1. Ti3RuAg4 in P4/mmm: MACE-MPA-0 (machine-learned potential) bulk elastic modulus 123 GPa
2. GdTeF in P4/nmm: DFT-r2SCAN bulk elastic modulus 73 GPa
3. Ti2HfGa5 in I4mm: PET-OMat-S (machine-learned potential) (remark: doubtful: the cell is unstable against strain in DFT) bulk elastic modulus 104 GPa
4. InScO3 in R3c: PET-MAD-S 1.6 (machine-learned potential) bulk elastic modulus 176 GPa